First-principles data

Task: estimate the r²SCAN result for the InSc3S (101) surface in Pnma (remark: on (101), next to Sc).
Answer: H2 dissociated-state energy with the fragments next to each other (r2SCAN meta-GGA) -1.93 eV

Q: What does r²SCAN give for the NaCl-type scandium(II) oxide (100) surface (remark: on (100), next to Sc)?
A: The H2 dissociated-state energy with the fragments next to each other (r2SCAN meta-GGA) is -1.62 eV.

Q: What does r²SCAN give for the (31-1) surface of Ni3Cu4Zn in C2/m (remark: on (31−1), next to Cu and Ni)?
A: The H2 dissociated-state energy with the fragments next to each other (r2SCAN meta-GGA) is -1.24 eV.

Task: estimate the r²SCAN result for the iron monoboride (111) surface in Cmcm (remark: on (111), next to B and Fe).
Answer: H2 dissociated-state energy with the fragments next to each other (r2SCAN meta-GGA) -0.62 eV

Q: What does r²SCAN give for the (111) surface of Zr4Zn2O in Fd-3m (remark: on the Zr side of (111), next to Zr)?
A: The H2 dissociated-state energy with the fragments next to each other (r2SCAN meta-GGA) is -2.49 eV.

Task: estimate the r²SCAN result for the Ir3Bi3O11 (100) surface in Pn-3 (remark: on (100), next to Ir and O).
Answer: H2 dissociated-state energy with the fragments next to each other (r2SCAN meta-GGA) -1.77 eV

Q: What does r²SCAN give for the Ga2Sc7Te2 (010) surface in Imm2 (remark: on the Sc side of (010), next to Sc)?
A: The H2 dissociated-state energy with the fragments next to each other (r2SCAN meta-GGA) is -2.21 eV.

Task: estimate the r²SCAN result for the CdCu2GeTeS3 (010) surface in Cm (remark: on (010), next to Cd, Cu and S).
Answer: H2 dissociated-state energy with the fragments next to each other (r2SCAN meta-GGA) -0.02 eV

Task: estimate the r²SCAN result for the (110) surface of La6Mg22Al in Fm-3m (remark: on the La2Mg10Al side of (110), next to La and Mg).
Answer: H2 dissociated-state energy with the fragments next to each other (r2SCAN meta-GGA) -1.34 eV

Q: What does r²SCAN give for the Au3Cs4 (211) surface in I-43d (remark: on the second side of (211), next to Cs)?
A: The H2 dissociated-state energy with the fragments next to each other (r2SCAN meta-GGA) is 0.27 eV.

Q: What does r²SCAN give for the lithium scandium oxide (001) surface in I4_1/amd (remark: on (001), next to O and Sc)?
A: The H2 dissociated-state energy with the fragments next to each other (r2SCAN meta-GGA) is 0.52 eV.

Q: What does r²SCAN give for the Cu2YO4 (111) surface in C2/c (remark: on (111), next to O and Y)?
A: The H2 dissociated-state energy with the fragments next to each other (r2SCAN meta-GGA) is 0.77 eV.

Task: estimate the r²SCAN result for the SiAs4Se8 (100) surface in F-43m (remark: on (100), next to Se).
Answer: H2 dissociated-state energy with the fragments next to each other (r2SCAN meta-GGA) 1.58 eV

Task: estimate the r²SCAN result for the (110) surface of zinc-blende AlP in F-43m (remark: on (110), next to Al and P).
Answer: H2 dissociated-state energy with the fragments next to each other (r2SCAN meta-GGA) -0.45 eV

Task: estimate the r²SCAN result for the Th2Si3 (0001) surface in P6/mmm (remark: on the Th side of (0001), next to Th).
Answer: H2 dissociated-state energy with the fragments next to each other (r2SCAN meta-GGA) -2.10 eV

Q: What does r²SCAN give for the CuGeAsS (010) surface in Pmn2_1 (remark: on (010), next to S)?
A: The H2 dissociated-state energy with the fragments next to each other (r2SCAN meta-GGA) is 0.57 eV.

Q: What does r²SCAN give for the Sn2Cu5Te7 (112) surface in C2 (remark: on the Te side of (112), next to Cu and Te)?
A: The H2 dissociated-state energy with the fragments next to each other (r2SCAN meta-GGA) is 0.54 eV.

Q: What does r²SCAN give for the (010) surface of Ca7In3O2 in Cmmm (remark: on the Ca2O side of (010), next to Ca and In)?
A: The H2 dissociated-state energy with the fragments next to each other (r2SCAN meta-GGA) is -0.93 eV.

Q: What does r²SCAN give for the Ga5P3Te3 (010) surface in Pmm2 (remark: on the GaTe side of (010), next to Ga)?
A: The H2 dissociated-state energy with the fragments next to each other (r2SCAN meta-GGA) is -1.35 eV.

Task: estimate the r²SCAN result for the Y4PbTe3 (100) surface in I4/mmm (remark: on (100), next to Y).
Answer: H2 dissociated-state energy with the fragments next to each other (r2SCAN meta-GGA) 0.43 eV

Q: What does r²SCAN give for the Zr4HfN4 (001) surface in I4/m (remark: on (001), next to Hf and Zr)?
A: The H2 dissociated-state energy with the fragments next to each other (r2SCAN meta-GGA) is -1.05 eV.

Task: estimate the r²SCAN result for the La4Sb2Te (001) surface in I-42d (remark: on the second side of (001), next to La).
Answer: H2 dissociated-state energy with the fragments next to each other (r2SCAN meta-GGA) -1.25 eV

Task: estimate the r²SCAN result for the Zr3ON (0001) surface in R-3 (remark: on (0001), next to Zr).
Answer: H2 dissociated-state energy with the fragments next to each other (r2SCAN meta-GGA) -2.22 eV

Q: What does r²SCAN give for the TiTl2O3 (101) surface in Pnma (remark: on (101), next to O and Tl)?
A: The H2 dissociated-state energy with the fragments next to each other (r2SCAN meta-GGA) is 0.74 eV.